DFT results

r2SCAN gives Nb at the (11-23)[1-100] symmetric tilt grain boundary in hcp Ru (one solute atom per 0.83 nm²) (remark: not checked against measurements; the host has moments that may be an artifact) a free-surface segregation energy from a substitutional site in bulk Ru (negative if bound) (solute at its most stable site on either fracture surface) of -0.66 eV. r2SCAN gives Si at the Ru(0001)/TiN(001) coincidence interface (1 solute per 1.01 nm², 16:11 surface unit cell match, twist angle 4.3°, TiN strain 3.1% and -0.2%) (remark: not checked against measurements; an idealized interface, with no sites tried inside the TiN) a free-surface segregation energy from a substitutional site in bulk Ru (negative if bound) (solute on the Ru fracture surface) of -1.24 eV.